DFT results

| crystal | space group | functional | remark | E_mix (ref. Ti2TaPd3Ge3 and Ti2TaPd3Si3, both Amm2) [meV atom⁻¹] |
|---|---|---|---|---|
| monoclinic GePd3Si2TaTi2 | Pm | LAK | doubtful: it includes the strain energy of another functional's geometry | -0.074 |